DFT results

compound	case	functional	remark	formation energy of absorbed B from gas-phase BH3 with 3/2 H2(g) as by-product (negative means exothermic) [eV]	energy with respect to surface-adsorbed B [eV]
interstitial B in the Cu(100) subsurface	1.7 B nm⁻², minimum-energy subsurface site no deeper than 2.15 Å	BEEF-vdW on rescaled rev-vdW-DF2 geometries	the same calculation in rev-vdW-DF2 missed its lab check on pure metals; a host atom moved far off its site; metastable, as a structure with a displaced host atom lies lower	0.52	0.28